DFT results

Formula  System  Functional  Remark  Reaction energy per molecule (from the uncoated surface and the gas, negative if favourable) [eV]  Work function of the uncoated surface [eV]
bare Cu(111) surface  ordered monolayer of the phosphonic acid C11H26NO3P (R-PO(OH)2 → RPO3H* + ½ H2, R = 11-aminoundecyl), 3.64 molecules per nm², 1 per cell  r²SCAN+rVV10 on rev-vdW-DF2 geometries  not checked against measurements  -2.60  4.95